First-principles data

| compound | space group | case | theory | remark | result |
|---|---|---|---|---|---|
| YBiO₂Cl₂ | Pmm2 | - | PBE0 | - | computed band gap 5.33 eV |
| AlSiCN | Pca21 | - | DFT (r2SCAN) | - | energy of formation -0.94 eV per atom |
| yttrium zirconium nitride (Y₃ZrN₄) | Cmmm | - | r2SCAN+rVV10 | 100% if the elements aren't told apart | share of the equilibrium shape on its main form of face 67 % |
| CaYCuHgO₄ | P2/m | - | hybrid DFT (HSE06) | - | net moment 0.00 μB per atom |
| Ni₂₆Pt₆Ge₃₀BAs(011) surface | Pm | slab: large | DFT (r2SCAN) | - | adsorption energy of H2O by r2SCAN -0.54 eV; adsorption energy of NH3 by r2SCAN -1.30 eV; adsorption energy of H2O less that of NH3 by r2SCAN 0.76 eV |
| C₃S₂ | Cmce | - | r2SCAN+rVV10 | - | shear modulus 4 GPa; Young's modulus 10 GPa |
| silver platinum iridium selenide (AgPt₂IrSe₆) | P3̄1m | (0001) face | r2SCAN+rVV10 | - | surface energy 0.38 J/m² |
| thallium promethium chloride (Tl₃PmCl₆) | P2₁/c | - | r2SCAN+rVV10 | - | volume 31.3 Å³ per atom |
| lead tin oxide (Pb₂SnO₄) | P4₂/mbc | - | DFT (r2SCAN) | - | shear modulus 15 GPa; Young's modulus 42 GPa |
| AuReO4 | Cmcm | - | hybrid DFT (HSE06) | - | computed least direct gap 3.41 eV |
| Zr₄O₅N₂ | C2/m | - | DFT (PBEsol) | - | net moment 0.00 μB per atom |
| lithium lutetium bismuth oxide (LiLu₂BiO₆) | P2₁/c | - | HSE06 with spin-orbit coupling | - | computed band gap 3.73 eV |
| Na3Ge5SbO14 | P321 | - | DFT (r2SCAN) | - | density 4.41 g/cm³; energy above competing phases 33 meV/atom; cohesive energy 4.66 eV/atom |
| In₈Al₄SbAs₁₁ | Pm | - | r2SCAN+rVV10 | - | volume 26.6 Å³ per atom |
| Ba₃PO₂N₂H | C2/c | - | r2SCAN's bands and phonons, by Fröhlich's formula | - | Fröhlich coupling α of the more strongly coupled carrier, with r2SCAN's phonons 4.8 |
| actinium iridium oxide (AcIrO₃) | Pnma | - | r2SCAN+rVV10 | - | density 11.76 g/cm³; energy above competing phases 81 meV/atom; cohesive energy 6.21 eV/atom |